Computed values

Formula  Space group  Functional  Remark  Highest phonon at Γ with LO-TO splitting [cm⁻¹]
corundum-type Mg4O9Ta2  -  r²SCAN0  -  849
CuFeS2  #122  AM05  the same as without the splitting, since it is a metal in AM05  384